Simulation summary

Cs2RbLaF6 [Fm-3m] by BLYP -> frequency of the lowest Γ-point optical mode (negative values denote imaginary frequencies) -92.72 cm⁻¹
barium calcium manganese antimonide (BaCaMn4Sb4) [Pm] by PET-OMat-S (machine-learned potential) (remark: doubtful: it relaxed to a cell whose proportions differ from the given one's by over 8%) -> frequency of the lowest Γ-point optical mode (negative values denote imaginary frequencies) 54.53 cm⁻¹
silver palladium oxide (Ag2PdO2) [Immm] by GGA-PBEsol -> frequency of the lowest Γ-point optical mode (negative values denote imaginary frequencies) 31.99 cm⁻¹
intermetallic PtIn4 [Im-3m] by HSEsol -> frequency of the lowest Γ-point optical mode (negative values denote imaginary frequencies) -35.22 cm⁻¹